r²SCAN+rVV10 gives PaOSBr (space group R3m) a calculated band gap E$_{g}$ of 1.79 eV. HSE06 predicts that Pb$_{2}$TlNaCl$_{8}$ (space group #10) has a calculated band gap E$_{g}$ of 2.30 eV. HSE06 predicts that Pb$_{6}$WO$_{12}$B$_{2}$ (space group #63) has a calculated band gap E$_{g}$ of 3.20 eV. HSE06 predicts that UGaKCl$_{6}$ (space group #163) has a calculated band gap E$_{g}$ of 3.01 eV.